{"compound": "NRe3", "space_group": "P-6m2", "method": "PET-OMat-S (machine-learned potential)", "remark": "without LO-TO splitting", "highest optical phonon frequency at Γ [1/cm]": 469}